IrRhW2 (I4/mmm, tetragonal) was studied in r²SCAN+D3(BJ), where its formation enthalpy equals -0.24 eV/atom.
Within PBEsol, AlF6Lu (Fm-3m, cubic) is found to have a formation enthalpy of -3.77 eV/atom.
Au5Hf (Cmmm, orthorhombic) was studied in r²SCAN+SOC (remark: doubtful: it includes the strain energy of another functional's geometry), where its formation enthalpy equals -0.28 eV/atom.
Within PBEsol, CdMg3O5Zn (P1, triclinic) is found to have a formation enthalpy of -2.11 eV/atom.
SnTe4Zr (Cmc21, orthorhombic) was studied in PET-OMAD-S (machine-learned potential) (remark: doubtful: it includes the strain energy of another functional's geometry), where its formation enthalpy equals -0.54 eV/atom.
Al7Co2Fe2 (C2/m, monoclinic) was studied in HSE06 (remark: doubtful: it includes the strain energy of another functional's geometry), where its formation enthalpy equals -0.28 eV/atom.
ZrNi2 (Fd-3m) was studied in LDA (remark: doubtful: it includes the strain energy of another functional's geometry), where its formation enthalpy equals -0.43 eV/atom.
AgAl8Au4Pt3 (P1, triclinic) was studied in r2SCAN, where its formation enthalpy equals -0.61 eV/atom.
Within r2SCAN, AlIn3Mn6Sn2Zr (P-6m2, hexagonal) is found to have a formation enthalpy of -0.12 eV/atom.
Ag7Au3 (C2/m, monoclinic) was studied in PET-OMAD-S (machine-learned potential), where its formation enthalpy equals -0.04 eV/atom.
Ag3As2Ca3Sb (P-62m, hexagonal) was studied in HSE06 (remark: doubtful: it includes the strain energy of another functional's geometry), where its formation enthalpy equals -0.86 eV/atom.
Within MACE-MPA-0 (machine-learned potential), NbNi2Pt6 (C2/m, monoclinic) is found to have a formation enthalpy of -0.33 eV/atom.